DFT results

formula; space group; system; method; remark; cell spin magnetic moment [μB]; maximum local spin moment [μB]
Li2Mo6P3Cl3; Pm; neutral Cl-on-Mo antisite (site 2 of 6), 28-atom cell; LDA; doubtful; 0.004; 0.001